DFT results

Compound; Case; Theory; Remark; Result
magnesia (MgO); P in an interstitial position, at the energy minimum of the migration path; DFT-HSE06; not checked against measurements; "relaxation volume in charge state -1 with the Fermi level at the valence band maximum 35.6 Å3; relaxation volume (charge state -1, electron reservoir at the CBM) 25.3 Å3"
dissociative electron attachment to gas-phase CHBr₃ yielding CBr₃⁻ + H; -; CCSD(T)//ωB97X-D3(BJ); not checked against measurements; thermodynamic threshold energy at 0 K 1.59 eV
the gas-phase dissociative electron attachment e⁻ + TaO(OMe)3 → TaO(OMe)2 + OCH3⁻; -; ωB97M-V//ωB97X-D3(BJ); not checked against measurements; thermodynamic threshold energy at 0 K 3.46 eV
interstitial hydrogen in amorphous indium gallium zinc oxide (In:Ga:Zn = 2:2:1); averaged over O sites coordinated by 4 In; DFT-r2SCAN; "a learned potential made the glass; not checked against measurements"; energy referenced to the average over O sites, charge +1 0.22 eV